Formula & Space group & Method & Remark & Result \\
\hline
CdPb3S2Se2 & Pmm2 & r2SCAN meta-GGA & without LO-TO splitting & top zone-centre optical mode 200 1/cm \\
Au2AgPd3In2 & C222 & r2SCAN meta-GGA & - & lowest ω_opt(Γ) (< 0 if imaginary) 45.62 1/cm \\